First-principles data

At the PBE0-D3(BJ)//ωB97X-D3(BJ) level, gaseous AlH2(NHtBu) (name: (tert-butylamido)dihydridoaluminium) (remark: not checked against measurements) shows an adiabatic ionisation potential (AIP) of 8.16 eV.
According to CCSD(T)//PBE0-D3(BJ), the gas-phase reaction SiMe3(OMe) → SiHMe3 + HCHO (remark: not checked against measurements) has a ΔH_rxn at 298 K of 188.8 kJ/mol.
At the DFT (r2SCAN) level, interstitial hydrogen in rutile SnO2 in P42/mnm, tetragonal (charge +1, Cs symmetry, local vibrational mode: the 3rd highest of 3, a bend or wag of H across its bond to O) shows a harmonic frequency of 868 cm^-1 and a harmonic LVM frequency with one ¹⁶O located 0.99 Å from the defect H replaced by ¹⁸O of 863 cm^-1.
According to r2SCAN+rVV10, Cs adatom (single atom) on defect-free freestanding graphene (TS for passing through the sheet) has a perpendicular distance from the mid-plane of the sheet of 0.06 Å, a q_Bader(Cs) of 0.85 e, a μ_Cs (Hirshfeld) of 0.01 μ_B, a total spin magnetic moment of 1 μ_B, a shortest Cs–C interatomic distance of 2.37 Å and an E_def(sheet) of 16.96 eV.
At the r2SCAN+rVV10 level, MoF6 adsorbed on a full inhibitor layer of bis(dimethylamino)dimethylsilane (bound by SiMe2(NMe2)2 → SiC4H12N* + C2H6N*; 1.1 per nm²) on clean TiN (100) facet (lateral cell area: 1.78 nm²) (remark: not checked against measurements; its electronic state is in doubt) shows a molecular E_ads, negative for exothermic adsorption of -5.52 eV.
At the LAK on r2SCAN geometries level, a Zn atom (neighbours O at 2.01, 2.03, 2.06 and 2.07 Å; H at 1.92 Å; nearest metal In at 3.19 Å; 1.92 Å from the defect) at an O vacancy holding one H (charge 0; as H on metal; the missing O was bonded to 1 In, 1 Ga and 1 Zn; nearest metals In at 1.9 Å, Zn at 2.1 Å, Ga at 2.3 Å, In at 3.3 Å and In at 3.4 Å) in amorphous In-Ga-Zn oxide (In:Ga:Zn = 2:3:1) (remark: a learned potential made the glass; it may ionize in a larger cell; this form is never the stable one in HSE06) shows a s contribution to the local spin moment in the PAW sphere of 0.005 electrons, a spin-up minus spin-down p occupancy of the atom's PAW sphere of 0.006 electrons and a d spin density integrated over the atom's PAW sphere of 0.009 electrons.
At the harmonic transition-state theory on optB88-vdW//rev-vdW-DF2 level, ring C–H scission of adsorbed ethylcyclopentadiene to adsorbed EtCp and H on the (211) face of Rh (EtCpH: 1-ethylcyclopentadiene) (remark: the same calculation in rev-vdW-DF2 missed its lab check on barriers) shows a log10 of the forward rate constant in s⁻¹ at 200 °C of 7.3, a log10 of the forward rate constant in s⁻¹ at 300 °C of 8.4, a log10 of the forward rate constant in s⁻¹ at 400 °C of 9.1, a log10 of the reverse reaction rate per site in s⁻¹ at unit coverages and 300 °C of 5.0 and a log10 of the fraction of gas-phase collisions with the surface that lead to reaction at 300 °C of 0.0.
At the ωB97X-D3(BJ) level, gaseous AlCl2Br⁺ (doublet, cation of: bromodichloroaluminium) shows a ZPVE of 0.115 eV.
According to optB88-vdW//rev-vdW-DF2, CH3CH(CH3)CH(CH3)CH3 on the (0001) surface of ruthenium (remark: the same calculation in rev-vdW-DF2 missed its lab check) has an adsorption energy E_ads (negative = bound) of -0.81 eV and a formation energy relative to CH4(g) and H2(g) of 2.36 eV.
According to DFT (LDA), Ca-substituted polar orthorhombic ZrO2 with Ca on 9.38% of cation sites and 4.69% of the O sites vacant to compensate it (zero stress, one Zr29Ca3O61 special quasirandom structure (SQS)) (remark: the polar phase is strongly distorted) has a mean strain-clamped static permittivity, electronic plus ionic of 26.9, a static dielectric tensor component ε_11 at fixed strain, with 1 along the long axis a of 23.4, an ε_22(0), electronic plus ionic, at fixed strain of 25.8 and a static k value along the polar c axis at fixed strain of 31.7.
According to DFT (LDA), ZrO2 in the antipolar Pbca structure, dual-substituted on the cation sublattice with 6.25% Sc and 6.25% Nb (zero stress, one Zr28Sc2Nb2O64 special quasirandom structure (SQS)) (remark: not checked against measurements) has a total energy relative to the ferroelectric orthorhombic phase (Pca21) of -11.5 meV per formula unit.
At the transition-state theory on ωB97M-V//PBE0-D3(BJ) level, the gas-phase reaction MoCp2H2 + NH3 → MoCpH2(NH2) + CpH (remark: not checked against measurements; the barrier from the reactants' complex may be much higher) shows a log10 of the pseudo-first-order rate constant in s⁻¹ at 100 Pa of co-reactant and 200 °C of -22.6, a log10 of the pseudo-first-order rate constant in s⁻¹ at 100 Pa of co-reactant and 300 °C of -18.2 and a log10 of the pseudo-first-order rate constant in s⁻¹ at 100 Pa of co-reactant and 400 °C of -15.1.
At the DFT-PBEsol level, CdI2-type HfTe2 (r2SCAN-optimized geometry) (remark: without dispersion, so weakly bound layers or chains may lie too far apart; it has a gap, or nearly one, in some functional, so may be no metal; the lattice has imaginary phonons at 295 K in one or more functionals) shows a Sharvin conductance per unit area through the (0001) plane of 0.0374 ×10¹⁵ S/m², a Sharvin conductance per unit area through the (10-10) plane of 0.122 ×10¹⁵ S/m², a Sharvin conductance per unit area through the (11-20) plane of 0.124 ×10¹⁵ S/m² and a Sharvin conductance per unit area through the (10-11) plane of 0.113 ×10¹⁵ S/m².
According to a collision-limit estimate on r2SCAN-D4//PBE0-D3(BJ), the gas-phase reaction SeCl(OSiMe3) → SeCl + OSiMe3 (remark: not checked against measurements) has a common logarithm of an upper bound on the high-pressure-limit rate constant in s⁻¹ at 200 °C of -10.7, a common logarithm of an upper bound on the high-pressure-limit rate constant in s⁻¹ at 300 °C of -5.6 and a common logarithm of an upper bound on the high-pressure-limit rate constant in s⁻¹ at 400 °C of -2.0.
According to rev-vdW-DF2, the reaction Ni(CH3NC(CH3)NCH2)* → Ni* + CH3NC(CH3)NCH2* on Ni(111) (remark: this method puts whole depositions too far uphill) has a ΔE_rxn (species adsorbed separately) of 0.18 eV.
At the HISS level, Y on Si's site in beta-Si3N4 in P63/m (net spin 1 μB at charge 0 and 0 μB at charge -1) (remark: such barriers missed their lab check, and real ones can be far lower) shows a Marcus-theory energy barrier to hole capture, initial charge -1 of 0.01 eV.